Simulation summary

w-aluminium nitride, pair made of a beryllium substitutional on aluminum and a sulfur substitutional on nitrogen (Be_{Al}–S_{N}), charge +1, spin 1/2, about Cs symmetry, nucleus: Al with 4 N at 1.89 to 1.90 Å, 1.9 Å from the atom with the most spin; r2SCAN on HSE06 geometries; ²⁷Al CQ: 3.15 MHz; site spin magnetisation (Voronoi-cell integration): -0.005 electrons
amorphous 10:1:1 indium-gallium-zinc oxide, O atom (neighbours In at 2.01 Å (which has 5 O), In at 2.08 Å (6 O); 3.85 Å from the defect) at an O vacancy (charge +2; the missing O was bonded to 2 In and 1 Ga; nearest metals Ga at 1.3 Å, In at 2.4 Å, In at 2.5 Å, Zn at 2.9 Å and In at 3.3 Å), 1 eV broadening, energy scale calibrated to ZnO's measured peak; LAK with a full core hole on r2SCAN geometries (remark: such values missed their lab check; a learned potential made the glass; includes a lasting rearrangement of the glass); photon energy at which the O K-edge absorption cross section first reaches 0.25 Mb: 530.07 eV; intensity-weighted mean energy of the O K-edge absorption (528–548 eV): 538.15 eV; energy of the 1st of 5 peaks in the oxygen K-edge X-ray absorption spectrum: 532.8 eV; position of the 2nd of 5 oxygen K-edge absorption peaks: 534.8 eV; oxygen K-edge NEXAFS peak position (3rd peak out of 5): 537.6 eV; energy of the 4th of 5 peaks in the oxygen K-edge X-ray absorption spectrum: 541.4 eV
cubic yttrium(III) oxide, pair made of a hafnium substitutional on yttrium and hydrogen at an interstitial site (Hf_{Y}–H_{i}), charge +1, spin 1/2, on the Y site with 6 O at a mean 2.28 Å, about C1 symmetry, nucleus: O with 4 Y at 2.26 to 2.33 Å and 1 H at 2.48 Å, 2.48 Å from the atom with the most spin; r2SCAN on HSE06 geometries (remark: this charge is never the stable one; in a test radical the isotropic part was over 25% off the all-electron value); ¹⁷O Fermi contact term: -16.2 MHz; A_dip(¹⁷O) (A∥ = A_iso + 2A_dip): -10.1 MHz
bixbyite indium sesquioxide (No. 206), pair made of a silicon substitutional on indium and a zinc substitutional on indium (Si_{In}–Zn_{In}), charge +1, spin 1/2, on the In site with 6 O at a mean 2.19 Å and the In site with 6 O at a mean 2.19 Å, about C1 symmetry, nucleus: O with 3 In at 2.12 to 2.20 Å and 1 O at 2.23 Å, with the most spin; HSE06 (remark: a lower, rearranged state exists); principal component of A(¹⁷O) with the smallest absolute value: 20.4 MHz; oxygen-17 hyperfine interaction tensor eigenvalue with the middle absolute value: 21.5 MHz; largest-magnitude principal value of the ¹⁷O hyperfine tensor: -250 MHz; A_iso^core(¹⁷O): 78.9 MHz
amorphous oxide of Ga and Zn in the atomic ratio 5:1, Ga atom (bonded to 5 O; to 4 O without the defect; 3.57 Å from the defect) at interstitial H (charge -1; as a hydroxyl; nearest metals Ga at 2.2 Å, Zn at 2.5 Å, Ga at 2.5 Å, Ga at 2.7 Å and Ga at 3.1 Å); HSE06 on r2SCAN geometries (remark: such values missed their lab check; a learned potential made the glass; metals trap two of the electrons; includes a lasting rearrangement of the glass); ⁷¹Ga C_Q: -9.7 MHz
aqueous conversion of [Hg(NH2OH)(OH)(H2O)2]⁺ (distorted seesaw, singlet, ligand bound by 1 amine N, protonated at O on N) to [Hg(NH2OH)(OH)]⁺ (linear, singlet, ligand bound by 1 amine N, protonated at O on N), balanced by liquid water; ligand, in any protonation state: hydroxylamine; LC-ωPBE-D3(BJ)/SMD//B3LYP-D4 with no outer waters (remark: not checked against measurements); standard Gibbs energy change at 25 °C: -12.3 kJ mol⁻¹
amorphous In-Ga oxide (In:Ga = 2:1), In atom (bonded to 5 O; 3.19 Å from the defect) at an O vacancy with one H 4.1 Å away (charge -1; as H on metal; the missing O was bonded to 1 In and 2 Ga; the metals nearest to the vacant site are In at 1.6 Å, In at 1.6 Å, In at 2.9 Å, In at 3.2 Å and Ga at 3.5 Å); LAK on r2SCAN geometries (remark: such values missed their lab check, which had only other elements; a learned potential made the glass; metals trap two of the electrons, and in HSE06 such forms are almost never as stable as charge +1); ¹¹⁵In quadrupolar coupling constant C_Q: 192 MHz
(110) silicon with a SiO2 overlayer, Si dangling bond (backed by three Si, a centre of the Pb family) near the interface, 0.9 Å into the Si from interface 1, total charge 0, reaction: Si• + H2S → Si-SH + H; LC-ωPBE (remark: one path at one site in one model; the bonds that change differ from those named; the released atom ends up bonded, not free; the products have a lower arrangement; not checked against measurements); EFS relative to neutral DB + H2S(g): 0.63 eV